Calculated properties

[revPBE] tetragonal In₃As₂Sb (space group I4̄m2), Si_Sb, 1 in 5: calculated HOMO-LUMO energy gap ΔE_HL = 0.000 eV
[DFT-PBEsol] hexagonal ZrN (zirconium mononitride) (space group P6₃/mmc), C_N, under +0.8% of biaxial strain in the (0001) plane, 1 in 18: average DOS within approximately ±0.4 eV of the Fermi level = 0.263 states/eV per atom
[MEAM (force field)] orthorhombic MnFe₂ (space group Fmmm): Voigt–Reuss–Hill shear modulus = 74.23 GPa, VRH Young's modulus = 193.1 GPa, Poisson's ratio (Voigt–Reuss–Hill average) = 0.301, longitudinal wave velocity of the polycrystalline aggregate = 5.797 km s⁻¹, polycrystalline shear wave velocity = 3.094 km s⁻¹, Debye temperature derived from elastic moduli = 450.8 K
[DFT-PBEsol] MoSi2-type Hf2Cu (space group I4/mmm), neutral Hf-on-Cu antisite, under -1% of biaxial strain in the (001) plane, 27-atom cell: average DOS within approximately ±0.4 eV of the Fermi level = 0.782 states/eV per atom